DFT results

Within rev-vdW-DF2//r²SCAN+rVV10, the etch step (*Si)SiF3 + Br(g) → *Si• + SiBrF3(g) (Br• breaking the last Si-Si back bond; once the site has reacted with 2 F2) on Si(100)-(2×1), with one F on each dimer atom (1.18 nm² cell) (remark: not checked against measurements; without the halogen atom's spin-orbit coupling) is found to have a binding energy of the reactant on the surface before reaction (negative if bound) of -0.18 eV and an energy change of reaction, separated reactants to products after desorption of -1.75 eV.
Within HSE06-D3(BJ)//r²SCAN+rVV10, the etch step Cl2(g) → Cl (on a further Ge) + Cl (on a further Ge), with the surface's Ge-Ge and Ge-Ge parted, and Ge-F formed (the first reaction of Cl2 near the Ge-Ge back bond of (*Ge)GeF3; once the site has reacted with 2 F2) on Ge(111), with one F on each top Ge atom (1.25 nm² cell) (remark: not checked against measurements; an adsorbed atom starts beneath the surface) is found to have a binding energy of the reactant on the surface before reaction (negative if bound) of -0.16 eV.
Within HSE06-D3(BJ)//r²SCAN+rVV10, the reaction N2H4 → NHNH2* + H* (dissociative adsorption) on pristine α-quartz SiO$_2$(0001) reconstructed to close the surface with siloxane bridges (simulation box cross-sectional area: 1.44 nm2) (remark: not checked against measurements) is found to have a reactant E$_{ad}$ (negative for exothermic adsorption) of -0.33 eV and a ΔE$_r$ (separated reactants → product) at the best site found of -0.25 eV.